PET-OMat-S (machine-learned potential) predicts that Fe7Ni2Rh (P3m1) has a bulk elastic modulus of 119 GPa.
PET-MAD-S 1.6+D3(BJ) (machine-learned potential) predicts that Cl5N2P (P1) has a bulk elastic modulus of 6 GPa.